DFT results

HSE gives a neutral titanium vacancy in titanium tantalum oxide (TiTaO4) in P21/c (cell size N_atoms = 36) (remark: doubtful: the run may have ended in a false, metastable or unconverged electronic or spin state) a mean density of states in a window of roughly ±0.4 eV centred on EF of 0.078 states/eV per atom, a spin polarization ratio near the Fermi energy of 90.55 % and a largest local magnetic moment (spin contribution) of 0.681 μB.

r2SCAN+rVV10 gives the U-Ni-Al compound UNi4Al in F-43m a mean density of states in a window of roughly ±0.4 eV centred on EF of 1.478 states/eV per atom.

HISS gives a europium atom occupying a barium lattice site in Ba-Au-Zn-Ga compound BaAuZn2Ga in I4mm (1 out of 5) a mean density of states in a window of roughly ±0.4 eV centred on EF of 0.375 states/eV per atom, a spin polarization ratio near the Fermi energy of 0.48 %, a net magnetic moment of the simulation cell (spin only) of 7.543 μB and a largest local magnetic moment (spin contribution) of 7.024 μB.

SOGGA predicts that Sr substituting for Ca (20-fold site) in Ca3PtNi8 in R-3m (1 in 9) has a mean density of states in a window of roughly ±0.4 eV centred on EF of 1.117 states/eV per atom, a spin polarization ratio near the Fermi energy of -29.12 %, a net magnetic moment of the simulation cell (spin only) of 7.638 μB and a largest local magnetic moment (spin contribution) of 0.389 μB.

TASK gives a platinum atom occupying a niobium lattice site (next to 2 Au and 12 Nb) in Nb-Au compound Nb3Au2 in I4/mmm (1 out of 15) a mean density of states in a window of roughly ±0.4 eV centred on EF of 0.656 states/eV per atom.

HSE predicts that the Re-W-Ni compound ReW2Ni12 in I4/m has a mean density of states in a window of roughly ±0.4 eV centred on EF of 0.531 states/eV per atom and a mixing enthalpy with respect to I4/m ReNi4 and I4/m WNi4 of -1.477 meV/atom.

GGA-PBEsol predicts that a neutral ruthenium vacancy (site 2 of 2) in Ru-Co-Rh-Al compound Ru3CoRh2Al6 in Cmmm (cell size N_atoms = 36) has a mean density of states in a window of roughly ±0.4 eV centred on EF of 0.493 states/eV per atom.

SCAN+rVV10 predicts that an antimony atom occupying a germanium lattice site in GeSi6C in Amm2 (1 out of 4) has a mean density of states in a window of roughly ±0.4 eV centred on EF of 0.112 states/eV per atom.

LDA gives a neutral tellurium vacancy (site 4 of 4) in zirconium titanium telluride (Zr3TiTe8) in C2/m (cell size N_atoms = 24) a mean density of states in a window of roughly ±0.4 eV centred on EF of 0.536 states/eV per atom.

HSE predicts that MgHf2Ga9 in P4/mmm has a mean density of states in a window of roughly ±0.4 eV centred on EF of 0.339 states/eV per atom.

HISS predicts that Sn substituting for Bi in AuBiOS in Cmme (1 in 8) has a mean density of states in a window of roughly ±0.4 eV centred on EF of 0.098 states/eV per atom.

GGA-PBEsol gives the Mn-Fe-Ni-Pd compound Mn2Fe2NiPd2 in I4mm a mean density of states in a window of roughly ±0.4 eV centred on EF of 1.166 states/eV per atom, a spin polarization ratio near the Fermi energy of 16.32 % and a largest local magnetic moment (spin contribution) of 2.977 μB.